DFT results

monoclinic Rb6Cl2IBr3 (space group C2) by rev-vdW-DF2 (remark: doubtful: it includes the strain energy of another functional's geometry) -> energy of formation -2.0 eV/atom
HfCu3Se4 (space group P-43m) by PBEsol -> energy of formation -0.5 eV/atom
CaRuPb2O6 (space group R-3) by HSE06 -> energy of formation -1.3 eV/atom
tetragonal Hg2GeSiAs4 (space group I-4) by PBEsol -> energy of formation 0.0 eV/atom
orthorhombic Ru4WTa (space group Cmmm) by PET-OMat-S (machine-learned potential) -> energy of formation 0.1 eV/atom
monoclinic ordered GaP0.5As0.5 (space group P2_1/m) by PET-OMAD-S (machine-learned potential) -> energy of formation -0.2 eV/atom
RbCdAlBr6 (space group P312) by r2SCAN-L -> energy of formation -1.4 eV/atom
tetragonal InPt2Mg (space group P4/mmm) by OFR2 -> energy of formation -0.7 eV/atom
hexagonal AlGaV4N2 (space group P-6m2) by PBEsol -> energy of formation -0.9 eV/atom
rhombohedral scandium(III) oxide (Sc2O3) (space group R-3c) by r²SCAN -> energy of formation -3.8 eV/atom; vs lab value: Sc2O3 (cubic, Ia-3): formation enthalpy -1908 kJ/mol (298 K)
AlNbO4 (space group Cmmm) by MACE-MPA-0+D3(BJ) (machine-learned potential) -> energy of formation -2.9 eV/atom
hexagonal ZnSi3 (space group P-6m2) by PBEsol -> energy of formation 0.3 eV/atom